[RPBE ΔSCF on r²SCAN+rVV10 geometries] clean (110)-oriented NiAl surface, P atom (bonded to 3 H, and to Ni of the surface) of intact adsorbed PH3, 1.08 nm⁻² coverage (remark: not checked against measurements): ΔEB(P 2p3/2) relative to P bound to 3 H in PH3(g), with the adsorbate-free work function φ added to the Fermi-referenced EB = -1.53 eV